Calculated properties

the reaction Ta(CH3O)5* + H* → Ta(CH3O)4* + CH3OH* on N-terminated ε-TaN(10-11) was studied in rev-vdW-DF2 (remark: the saddle is only one stage's, and another may be higher; DFT didn't follow the whole path), where its length of the breaking Ta-O bond in the transition state equals 3.13 Å, its oxygen-hydrogen distance in the activated complex (bond being formed) equals 0.99 Å, its magnitude of the imaginary frequency at the transition state in the rigid-slab approximation equals 64 cm-1, its net QTAIM charge on the adsorbate in the transition state equals -0.18 e and its zero-point energy contribution to the forward activation barrier equals 0.07 eV.